Compound  Case  Method  Remark  Result
SiH$_3$SiH$_2$SiH$_2$ on Si-terminated Mo$_3$Si(110)  -  r²SCAN+rVV10//rev-vdW-DF2  the same calculation in rev-vdW-DF2 missed its lab check; an adsorbate has partly split  ΔE$_{form}$ (ref. SiH$_4$(g) and H$_2$(g)) -2.07 eV
fluorine substituting for oxygen in amorphous indium gallium zinc oxide (In:Ga:Zn = 4:1:1)  oxygen position formerly bound to gallium (1.98 Å) and indium (2.11, 2.23, 2.43 Å), electron chemical potential at the CBM, atomic references ½F$_2$ and ½O$_2$  HSE06 (relaxed in HSE06)  a learned potential made the glass; not checked against measurements; one site in one model  defect formation energy, q = +1 -1.25 eV
CHC(O)CC(C)O* on Mo(321)  -  optB88-vdW//rev-vdW-DF2  the same calculation in rev-vdW-DF2 missed its lab check  formation energy E$_f$ with respect to gaseous CH$_4$, H$_2$O and H$_2$ 3.63 eV
N_O in a-InGaZnO$_4$  oxygen position formerly bound to zinc (1.91 Å) and indium (2.16, 2.16, 2.29 Å), electron chemical potential at the CBM, atomic references ½N$_2$ and ½O$_2$  HISS  a learned potential made the glass; not checked against measurements, and a related check on crystals missed; a single hole may be bound too weakly; one site in one model  defect formation energy, q = 0 5.01 eV
Zn(Me-amd) adsorbed on Ir(111)  Me-amd: N,N'-dimethylacetamidinate  optB88-vdW//rev-vdW-DF2  the same calculation in rev-vdW-DF2 missed its lab check; some starts fell apart, so it may be short-lived  energy of formation from Zn(s), CH$_4$(g), NH$_3$(g) and H$_2$(g) 2.29 eV
amorphous indium gallium oxide (3:1 In:Ga) with one O replaced by N  oxygen position formerly bound to gallium (1.85 Å) and indium (2.17, 2.31, 2.32 Å), electron chemical potential at the CBM, atomic references ½N$_2$ and ½O$_2$  HISS  a learned potential made the glass; not checked against measurements, and a related check on crystals missed; one site in one model; includes a lasting rearrangement of the glass  defect formation energy, q = +1 5.54 eV
self-trapped holes (a peroxide at charge +2) in amorphous In-Ga-Zn oxide (In:Ga:Zn = 1:1:2)  on atoms within a few Å of an O site at the top of the valence band, originally bonded to Zn at 1.95 Å, Zn at 2.02 Å, In at 2.12 Å, In at 2.35 Å, Fermi level at the conduction band minimum, against the perfect film  HISS  a learned potential made the glass; not checked against measurements, and a related check on crystals missed; one site in one model  defect formation energy, q = +2 4.98 eV
Sc(CH3NCH2)(N(CH3)2)2 adsorbed on Sc/Si-terminated ScSi(010) (axes c < a < b)  -  optB88-vdW//rev-vdW-DF2  the same calculation in rev-vdW-DF2 missed its lab check; the program warned about an electronic state  energy of formation from Sc(s), CH$_4$(g), NH$_3$(g) and H$_2$(g) 0.32 eV